According to HSE06, Cl occupying the oxygen site in underdense a-InGaZnO4 (ρ = 5.53 g cm⁻³) (O site originally coordinated by two Ga at 1.81 and 1.90 Å and one In at 2.14 Å) (remark: a learned potential made the glass; not checked against measurements; one site in one model; the ion has left its site, so it's more like an interstitial near a neutral vacancy) has a (+/−) charge transition level below the CBM of -0.44 eV.